Computed values

- CdZn2Se3 (Imm2, No. 44): LDA average volume per atom 23 Å³/atom